Computed values

amorphous InGaZnO4 of low density (4.75 g/cm³), In atom (neighbours O at 2.07, 2.12, 2.17, 2.20 and 2.22 Å; nearest metal Zn at 2.89 Å; 3.71 Å from the defect) at an O vacancy holding one H (charge 0; as H on metal; the missing O was bonded to 3 In; nearest metals In at 1.8 Å, In at 2.0 Å, In at 2.2 Å, Zn at 3.1 Å and Zn at 3.3 Å) / LAK on r2SCAN geometries (remark: a learned potential made the glass; it may ionize in a larger cell; this form is never the stable one in HSE06) / net s spin on the atom (in its PAW sphere) 0.001 electrons / net p spin on the atom (in its PAW sphere) 0.000 electrons / net d spin on the atom (in its PAW sphere) 0.000 electrons